BaNiSb(001) (P213, cubic), 13.6 Å thick film by MS0 => DOS near E_F (about ±0.2 eV) 0.579 states/eV per atom
RuNi2Cu2 (R-3m) by WC => DOS near E_F (about ±0.2 eV) 0.883 states/eV per atom
TiTaMo4(100) (Cmmm, orthorhombic), 6.7 Å thick film by r²SCAN+SOC => DOS near E_F (about ±0.2 eV) 1.100 states/eV per atom
YPdAuAg (I-4m2), (100) surface, 4.2 Å film by r²SCAN+SOC (remark: doubtful) => DOS near E_F (about ±0.2 eV) 0.393 states/eV per atom
Ru2NiAl3(110) (P4/mmm, tetragonal), 8.4 Å thick film by r2SCAN => DOS near E_F (about ±0.2 eV) 0.689 states/eV per atom
Sc2As (P4/nmm), (001) surface, 14.8 Å film by r2SCAN => DOS near E_F (about ±0.2 eV) 0.902 states/eV per atom
NiGe4(101) (P4/nbm, tetragonal), 7.6 Å thick film by WC (remark: doubtful) => DOS near E_F (about ±0.2 eV) 0.301 states/eV per atom
Nb5Se4(110) (I4/m, tetragonal), 13.9 Å thick film by r²SCAN+SOC => DOS near E_F (about ±0.2 eV) 0.437 states/eV per atom